Simulation summary

Y2Re4SiGeC2 (space group Amm2)
functional: MACE-MPA-0 (machine-learned potential)
Debye temperature Θ_D from the average sound velocity: 299.7 K

Mo2S5Se3W2, I_{Se} center (site 2 of 3) in a sheet, 16.7% I substitution
functional: GGA-PBEsol
remark: doubtful: the cell may not be fully relaxed
net spin magnetisation per cell: 0.333 Bohr magnetons
largest single-site spin moment (m_max): 0.153 Bohr magnetons

Zr2IrAuSn2 (space group R3m), (11-20) surface, 4.5 Å film
functional: r2SCAN+D3(BJ)-ATM
CBM depth below vacuum: 3.9 eV

Sr2Ca2Bi2O (space group Imm2), (100) surface, 4.8 Å film
functional: PET-OMat-S (machine-learned potential)
surface energy: 0.5 J/m²

schafarzikite-type zinc antimonite
functional: GGA-PBEsol
unit-cell parameter a: 8.429 Å
c-axis length: 6.000 Å
experimental value: a = 8.491, c = 5.92 Å (Pb3O4 type)

PbF2 (space group Fm-3m), (111) surface, 3.5 Å film
functional: HSE
theoretical E_g^dir: 5.715 eV
experimental value: bulk PbF2 (CaF2 type, Fm-3m): band gap 5.0 eV (approximate)

BiSbSeTe2 (space group P-1), Cl_{Se} center, substitution level 1/6
functional: r2SCAN+D3(BJ)-ATM
theoretical maximum bandgap in the neighbourhood of the Fermi energy: 0.365 eV
theoretical E_LUMO − E_HOMO: 0.000 eV

Cl6CrV, freestanding sheet
functional: RPBE
electron work function: 6.0 eV

sodium thioantimonate(001) slab (space group I-43m), 10.7 Å thin film
functional: LDA
E_vac − E_VBM: 6.2 eV

HfSe2Te2Zr (space group P2/m), freestanding sheet, 1-layer
functional: SevenNet-0 (machine-learned potential)
remark: doubtful: it includes the strain energy of another functional's geometry
enthalpy of formation: -1.1 eV atom⁻¹

CdGe2MgO8Zn2 (space group Imm2)
functional: RPBE
electron band mass: 0.26 m_0

rhodium ditelluride(100) slab (space group Pnnm), 10.8 Å thin film
functional: GGA-PBEsol
DOS within ~0.2 eV of E_F: 0.798 states/eV per atom

FeNi3 (space group I4/mmm), Pt_{Fe} center, substitution level 1/8
functional: GGA-PBE
unit-cell parameter a: 3.557 Å
c-axis length: 7.122 Å
mean distance between the dopant and its 12 nearest neighbours: 2.560 Å
relative change in mean atomic volume: 1.322 %

Ni2Si2Y(100) slab (space group I4/mmm), 5.9 Å thin film
functional: r²SCAN
DOS within ~0.2 eV of E_F: 0.558 states/eV per atom

zirconium, (0001) thin film, thickness ≈ 8 Å
functional: GGA-PBE
unit-cell parameter a: 5.044 Å
mean nearest-neighbor separation: 2.987 Å
thickness t measured between outermost atomic centres: 5.927 Å

3R-MoSe2 (space group R3m), sheet, 2 layers
functional: HSE06@PBE
remark: doubtful: the step to a band edge, which was taken from another method's bands, may not hold here
CBM depth below vacuum: 3.6 eV